Simulation summary

## TiPt2CuAl2 intermetallic (space group P2/m), neutral aluminum vacancy defect (Vac_{Al}) (next to 2 Al, 2 Cu, 4 Pt and 2 Ti), 36-atom cell, from the pure elements
DFT (PBEsol) results
E_f: 2.19 eV